Calculated properties

r2SCAN+rVV10 predicts that Rb2AgScI6 (Fm-3m) has a Bader volume averaged over Rb sites of 33.3 Å^3, a Bader volume averaged over Ag sites of 19.7 Å^3, a Bader volume averaged over Sc sites of 11.3 Å^3 and a Bader volume averaged over I sites of 50.1 Å^3.
r2SCAN+U+rVV10 gives Fe2SnCl8 (C2/m) a Bader volume averaged over Fe sites of 11.3 Å^3, a Bader volume averaged over Sn sites of 21.9 Å^3 and a Bader volume averaged over Cl sites of 32.4 Å^3.
r2SCAN+rVV10 gives strontium rhodium iridium silicide (Sr₂RhIrSi₂) (P4̄m2) a Bader volume averaged over Sr sites of 25.3 Å^3, a Bader volume averaged over Rh sites of 19.3 Å^3, a Bader volume averaged over Ir sites of 23.5 Å^3 and a Bader volume averaged over Si sites of 26.0 Å^3.
DFT (r2SCAN) predicts that the V-Ag-Al compound VAgAl (P4/nmm) has a Bader volume averaged over V sites of 13.1 Å^3, a Bader volume averaged over Ag sites of 20.3 Å^3 and a Bader volume averaged over Al sites of 12.0 Å^3.
r2SCAN+rVV10 gives Cs₃Bi₂Br₆Cl₃ (P3̄m1) a Bader volume averaged over Cs sites of 40.1 Å^3, a Bader volume averaged over Bi sites of 21.0 Å^3, a Bader volume averaged over Br sites of 39.6 Å^3 and a Bader volume averaged over Cl sites of 34.1 Å^3.
DFT (r2SCAN) predicts that strontium magnesium gold germanide (Sr₂MgAu₃Ge₄) (P4̄m2) has a Bader volume averaged over Sr sites of 19.0 Å^3, a Bader volume averaged over Mg sites of 6.7 Å^3, a Bader volume averaged over Au sites of 27.0 Å^3 and a Bader volume averaged over Ge sites of 22.9 Å^3.
DFT (r2SCAN) predicts that K₂Hg(SeO₃)₂ (R3̄m) has a Bader volume averaged over K sites of 19.1 Å^3, a Bader volume averaged over Hg sites of 18.3 Å^3, a Bader volume averaged over Se sites of 15.8 Å^3 and a Bader volume averaged over O sites of 15.6 Å^3.
DFT (r2SCAN) gives lanthanum magnesium germanide (LaMgGe) (P4/nmm) a Bader volume averaged over La sites of 27.5 Å^3, a Bader volume averaged over Mg sites of 7.2 Å^3 and a Bader volume averaged over Ge sites of 39.9 Å^3.
DFT (r2SCAN) gives the Cu-Ag-Au compound Cu₂Ag₅Au₄ (P2/m) a Bader volume averaged over Cu sites of 11.2 Å^3, a Bader volume averaged over Ag sites of 17.0 Å^3 and a Bader volume averaged over Au sites of 19.2 Å^3.
DFT (r2SCAN) predicts that the Ta-Co compound TaCo₃ (I4/mmm) has a Bader volume averaged over Ta sites of 12.6 Å^3 and a Bader volume averaged over Co sites of 12.0 Å^3.
DFT (r2SCAN) gives molybdenum manganese rhodium silicide (MoMnRhSi) (F4̄3m) a Bader volume averaged over Mo sites of 14.7 Å^3, a Bader volume averaged over Mn sites of 10.0 Å^3, a Bader volume averaged over Rh sites of 16.3 Å^3 and a Bader volume averaged over Si sites of 12.5 Å^3.
DFT (r2SCAN) predicts that SmGdV2O8 (I-4m2) has a Bader volume averaged over Sm sites of 14.7 Å^3, a Bader volume averaged over Gd sites of 14.0 Å^3, a Bader volume averaged over V sites of 7.5 Å^3 and a Bader volume averaged over O sites of 15.4 Å^3.
DFT (r2SCAN) predicts that the V-Mo-Rh compound V₆MoRh (Cmmm) has a Bader volume averaged over V sites of 11.7 Å^3, a Bader volume averaged over Mo sites of 17.9 Å^3 and a Bader volume averaged over Rh sites of 19.8 Å^3.
DFT (r2SCAN) gives Ho4Co3Ga16 (P4/mmm) a Bader volume averaged over Ho sites of 15.7 Å^3, a Bader volume averaged over Co sites of 14.2 Å^3 and a Bader volume averaged over Ga sites of 17.7 Å^3.
DFT (r2SCAN) gives the Ni-Pt compound Ni₂Pt₃ (P1̄) a Bader volume averaged over Ni sites of 10.2 Å^3 and a Bader volume averaged over Pt sites of 16.0 Å^3.
r2SCAN+rVV10 predicts that CeHg3Se2F6 (C2/m) has a Bader volume averaged over Ce sites of 14.9 Å^3, a Bader volume averaged over Hg sites of 23.8 Å^3, a Bader volume averaged over Se sites of 24.2 Å^3 and a Bader volume averaged over F sites of 13.7 Å^3.